DFT results

| Compound | Space group | Case | Theory | ΔEf [eV/atom] | expt. |
|---|---|---|---|---|---|
| Mg₂Cr₅C₃ | P2₁/m | - | r2SCAN | 0.06 | - |
| ScFe₂P | Fm3̄m | - | r2SCAN | -0.21 | - |
| SnMoSe5 | P3m1 | - | r2SCAN+rVV10 | -0.22 | - |
| Ba₃GaWN₅ | P2₁ | no spin | r2SCAN | -0.96 | - |
| CuCoAuSe₃ | P2₁/c | - | r2SCAN+rVV10 | -0.20 | - |
| Fe2Pd2Pt | I4/mmm | - | r2SCAN | -0.23 | - |
| RaMnFe₄O₈ | P31c | - | r2SCAN+U | -1.92 | - |
| Mn₂Si₃O₈ | P1̄ | - | r2SCAN | -2.68 | - |
| Cs₄Ag₂TiWS₈ | C2 | - | HSE06 | -1.08 | - |
| RuSiO6 | P-3 | - | r2SCAN+U+rVV10 | -1.38 | - |
| MnP-type vanadium(II) sulfide | - | no spin | r2SCAN | -1.04 | VS (phase not stated): formation enthalpy = -188 kJ/mol, or -0.974 eV/atom (298 K) |
| Sr₉Mo₇O₂₄ | R3̄ | - | r2SCAN | -2.66 | - |
| NbSe | C2/m | - | r2SCAN+rVV10 | -0.86 | - |
| Ti₂Mn₄AlSi | P4/mmm | - | r2SCAN | -0.34 | - |
| Ir₃Pt₂P₂ | C2/c | - | r2SCAN+rVV10 | -0.16 | - |
| YAuF₆ | P4/ncc | - | r2SCAN+rVV10 | -2.84 | - |
| Bi₂IrTe₅ | R3̄m | - | r2SCAN+rVV10 | -0.23 | - |
| Y₂GeO | I4̄2d | - | r2SCAN | -1.91 | - |
| InZr3F13 | P-3m1 | - | r2SCAN+rVV10 | -3.78 | - |
| KAcGe | Pnma | - | r2SCAN | -0.46 | - |
| Hg₂SeS₄ | C2 | - | r2SCAN | -0.08 | - |
| TiNb₄S₈ | R3m | - | r2SCAN | -1.42 | - |
| Au2Se | P4/nmm | - | r2SCAN+rVV10 | 0.05 | - |
| Bi4Fe2O9 | Pc | - | r2SCAN+U | -1.42 | - |